DFT results

Task: estimate the HSE06 result for S on O's site next to interstitial H in monoclinic HfO2 (space group P21/c) (in its lowest form at each charge) (remark: not checked against measurements).
Answer: transition level above valence band (+1/-1) 4.06 eV, pressure coefficient of the transition level's height above the valence band (+1/-1) 3 meV/GPa and pressure coefficient of the transition level's depth below the conduction band (+1/-1) -3 meV/GPa

Q: What does HSE06 give for a ruthenium interstitial defect in wurtzite GaN (charge +1, spin 1/2, about Cs symmetry, nucleus: Ga with 4 N at 1.90 to 1.94 Å, 4.2 Å from the atom with the most spin) (remark: this charge is never the stable one; the isotropic part lacks core polarization)?
A: The principal ⁶⁹Ga hyperfine value (smallest in size) is 198 MHz, the principal ⁶⁹Ga hyperfine value (middle in size) is 198 MHz and the principal ⁶⁹Ga hyperfine value (largest in size) is 230 MHz.

Task: estimate the LAK on r2SCAN geometries result for an In atom (bonded to 5 O; 3.27 Å from the defect) at interstitial H (charge -1; as H on metal; nearest metals In at 1.9 Å, In at 1.9 Å, In at 3.1 Å, In at 3.3 Å and Zn at 3.4 Å) in amorphous In-Zn-O with In:Zn = 5:1 (remark: such values missed their lab check, which had only other elements; a learned potential made the glass; usually not the lowest form at this charge).
Answer: quadrupole coupling C_Q of ¹¹⁵In 194 MHz

Q: What does DD-PBE0 on HSE06 geometries give for a complex of arsenic at the silicon position and beryllium at the silicon position in 4H-SiC (4H polytype, charge 0, spin 1/2, on the hexagonal site of Si and the quasi-cubic site of Si, about C1 symmetry, nucleus: C with 1 Be at 1.82 Å and 3 Si at 1.84 to 1.86 Å, 3.2 Å from the atom with the most spin)?
A: The isotropic ¹³C hyperfine coupling a is 9.87 MHz, the axial ¹³C hyperfine coupling b (A∥ = a + 2b) is 6.35 MHz and the net spin on the atom (in its Voronoi cell) is 0.057 electrons.

Task: estimate the rev-vdW-DF2//r2SCAN+rVV10 result for the reaction Ga(C2H5)* + F* + Zn(C2H5)2(g) → Ga(C2H5)2* + ZnF(C2H5)(g) at a top Ga atom (originally bonded to 5 F) on GaF3(01-12), fivefold site (surface area of 2.01 nm² per cell) (remark: not checked against measurements; a state may be metastable).
Answer: reaction energy of the ligand's uptake 0.54 eV

Q: What does PBEsol on rescaled r2SCAN geometries give for cleavage through a sheet of interstitial N in the (100) plane of Cu (space group Fm-3m) (3.92 N per nm² or 1 per 4 primitive cells of the plane, neutral cell, cut between atomic planes 1.79 Å apart) (remark: not checked against measurements)?
A: The change in the rigid work of separation per N atom (from the pure crystal's) is -1.46 eV, the peak traction (in rigid separation, estimated at r2SCAN's peak opening) is 20.3 GPa and the relative change in the peak traction (from the pure crystal's, estimated at r2SCAN's peak opening) is -18.4 %.

Q: What does r2SCAN give for an In atom (bonded to 5 O; to 6 O without the defect; 3.42 Å from the defect) at interstitial H (charge -1; as a hydroxyl; nearest metals In at 2.5 Å, In at 2.7 Å, In at 2.8 Å, In at 2.9 Å and In at 2.9 Å) in amorphous In2O3 (remark: such values missed their lab check, which had only other elements; a learned potential made the glass; it may ionize in a larger cell; metals trap two of the electrons, and in HSE06 such forms are almost never as stable as charge +1; includes a lasting rearrangement of the glass; the sign means little, as η is near 1)?
A: The quadrupole coupling C_Q of ¹¹⁵In is -182 MHz and the field-gradient asymmetry η is 0.96.

Task: estimate the LAK on r2SCAN geometries result for an O atom (bonded to 2 In, 1 Ga and 1 Zn at 1.85 to 2.30 Å) in amorphous In-Ga-Zn-O (In:Ga:Zn = 2:1:2) (defect-free, melt-quenched sample 5) (remark: such values missed their lab check; a learned potential made the glass).
Answer: quadrupole coupling C_Q of ¹⁷O -3.31 MHz

Task: estimate the r2SCAN+rVV10 + harmonic transition-state theory on rescaled rev-vdW-DF2 geometries and vibrations result for outward diffusion of N at the ferromagnetic Co(0001) surface (the most weakly bound atom of an adsorbed layer of 10.5 N atoms/nm² (5 per cell), with the others left on the surface, from its most stable site up to 2.15 Å deep to that on the surface) (remark: not checked against measurements; metastable, as a structure with another adatom moved lies lower; a lower route may have been missed).
Answer: log10 of the rate constant in s⁻¹ (200 °C) -0.9, log10 of the rate constant in s⁻¹ (300 °C) 1.5 and log10 of the rate constant in s⁻¹ (400 °C) 3.2

Task: estimate the r2SCAN result for a complex of lanthanum at the zirconium position and silicon at the zirconium position in monoclinic ZrO2 (space group P21/c, no. 14) (charge state -1) (remark: such values missed their lab check).
Answer: initial-state O 1s binding-energy shift from the perfect crystal (one atom 4.1 Å from the defect's centre) -0.63 eV

Q: What does transition-state theory on r2SCAN+rVV10 give for a single aluminum adatom supported on monolayer HfS2 in the 1T phase (remark: this method missed its lab check on barriers; may depend on the cell and k-mesh)?
A: The rate per path of hopping in the easiest direction (25 °C) is 5.8e+09 s⁻¹, the rate per path of hopping in the easiest direction (100 °C) is 2.1e+10 s⁻¹ and the rate per path of hopping in the easiest direction (250 °C) is 8.7e+10 s⁻¹.

Task: estimate the PBEsol result for polar orthorhombic (Pca21) ZrO2 with La on 9.38% of the cation sites and V on 9.38% of the cation sites (stress-free boundary conditions, one quasirandom Zr26La3V3O64 simulation cell, whole-cell polarization switching that swaps polar and spacer layers) (remark: not checked against measurements; the polar phase is strongly distorted).
Answer: switching barrier 30.4 meV per formula unit, energy of the reversed state relative to the start, with the dopants left in place 14.2 meV per formula unit and spontaneous polarization (half the charge switched along c) 43.8 μC/cm²

Task: estimate the HSE06 result for diffusion of interstitial nickel in anatase TiO2 (path: the lowest for long-range travel, charge +2) (remark: a rival form or path lies close; not checked against measurements).
Answer: migration volume (positive if pressure raises the barrier) 1.5 Å³

Task: estimate the PBEsol ΔSCF on HSE06 geometries result for an O atom (bonded to 2 Si at 1.61 to 1.62 Å with an angle of 132°; 2.2 Å from the defect's centre; 5.7 Å into the amorphous SiO2 from the other interface) at an O vacancy (charge 0; 5.8 Å into the amorphous SiO2 from the interface) in a stack of orthorhombic Hf0.5Zr0.5O2(100) on amorphous SiO2 (remark: atoms' shifts narrowly missed their lab check; one small model of the interface; the alloy is an ordered stand-in).
Answer: core-level O 1s binding-energy shift (relative to the same atom without the defect) -0.11 eV, initial-state part of the O 1s shift (relative to the same atom without the defect) 0.07 eV and final-state (screening) part of the O 1s shift (relative to the same atom without the defect) -0.18 eV

Q: What does PBEsol ΔSCF on r2SCAN+rVV10 geometries give for a W atom (in Cl3OW; bonded to O and 3 Cl, and to O and Ir of the surface) of reacted WOCl4 (split into Cl3OW (on Ir and O) and Cl (on Ir)) on Ir(111)-(2×2) with 0.25 ML of O in fcc sites (adsorbed at an areal density of 0.98/nm²) (remark: not checked against measurements; other products may be lower; less sure for a transition metal in a compound)?
A: The core-level W 4f7/2 binding-energy shift (relative to W bonded to O and 4 Cl in gaseous WOCl4, after adding the adsorbate-free surface's work function) is -3.33 eV.

Task: estimate the HISS result for scandium at the germanium position in rutile GeO2 (μ_tot(q = 0) = 1 μB, μ_tot(q = -1) = 0 μB) (remark: from an extrapolated curve; such values missed their lab check).
Answer: relaxation energy (charge 0, from the geometry of charge -1) 1.39 eV and Huang Rhys factor (charge 0, from the geometry of charge -1) 30

Q: What does PBEsol ΔSCF on r2SCAN+rVV10 geometries give for a Cl atom (in Cl3Si; bonded to Si, and to Pd of the surface) of reacted SiCl4 (split into Cl3Si (on Pd) and Cl (on Pd)) on bare Pd(111) (coverage 0.95 per nm²) (remark: its lab check passed, but had no case like this; other products may be lower)?
A: The core-level Cl 2p3/2 binding energy (from the Fermi level, calibrated to one measured line) is 198.25 eV.

Q: What does RPBE//rev-vdW-DF2 give for the reaction AlH3(N(CH3)3)* → AlH3* + N(CH3)3* on Al/Ir-terminated IrAl(110) precovered with 2.9 CH2CHCH2 per nm² (in-plane cell area 1.02 nm²) (remark: a bond is so stretched that an adsorbate may be little more than its pieces; the barrier may be far too high, as the path may not begin at the reactant's lowest pose; only an estimate, as no saddle converged)?
A: The activation barrier from the adsorbed reactant is 0.10 eV.

Q: What does B2GP-PLYP-D3(BJ)//ωB97X-D3(BJ) give for the gas-phase dissociative electron attachment e⁻ + BMe2(NiPr2) → BMe(NiPr2) + CH3⁻ (remark: not checked against measurements)?
A: The thermochemical threshold energy at 0 K is 4.17 eV.

Q: What does r2SCAN on HSE06 geometries give for vanadium (V, which isn't a vacancy) on Sn's site in rutile SnO2 (space group P42/mnm) (charge 0, spin 1/2, about D2h symmetry, nucleus: O with 1 V at 1.97 Å and 2 Sn at 2.08 Å, 1.97 Å from the atom with the most spin, mean of 4 alike) (remark: in a test radical the isotropic part was over 25% off the all-electron value)?
A: The isotropic ¹⁷O hyperfine coupling a is 2.74 MHz and the axial ¹⁷O hyperfine coupling b (A∥ = a + 2b) is -2.21 MHz.

Task: estimate the LAK on r2SCAN geometries result for a Ga atom (bonded to 4 O at 1.85 to 1.93 Å) in amorphous In-Ga-Zn oxide (In:Ga:Zn = 4:1:1) (defect-free, quenched sample 6) (remark: such values missed their lab check; a learned potential made the glass; the sign means little, as η is near 1).
Answer: quadrupole coupling C_Q of ⁷¹Ga -16.2 MHz

Task: estimate the PBE0-D3(BJ) on r2SCAN+rVV10 geometries result for the reaction Si-H + HBr → Si-Br + H2 of one molecule with one Si-H bond in a-SiC:H with 42 at.% H (modeled as Si40C44H60) (a single 1.49 Å bond taken as typical, Si under attack has 2 Si–H and 2 Si–C bonds, leaving H is bonded to 1 Si) (remark: not checked against measurements; the glass is a bond-switching model).
Answer: energy of the molecule beside the bond before it reacts (relative to the free gas and the empty glass) 0.27 eV

Q: What does HSE06 on r2SCAN geometries give for a Ga atom (bonded to 6 O; 2.61 Å from the defect) at interstitial H (charge -1; as a hydroxyl; nearest metals Ga at 2.4 Å, Ga at 2.6 Å, Ga at 2.8 Å, Ga at 2.8 Å and Ga at 2.9 Å) in amorphous Ga2O3 (remark: such values missed their lab check; a learned potential made the glass; metals trap two of the electrons)?
A: The quadrupole coupling C_Q of ⁷¹Ga is 13.0 MHz.

Q: What does rev-vdW-DF2 give for an antiparallel bilayer of CdI2-type ZnBr2 on ZrS2 midway between AbC AcB and AbC BaC stacking (stacking notation starts at the bottom, capitals mark anions, common in-plane lattice imposed on the layers) (remark: not checked against measurements; sensitive to the choice of valence shells)?
A: The energy relative to AbC AcB stacking is 16.83 meV per unit cell and the interlayer spacing between the facing atomic planes is 3.219 Å.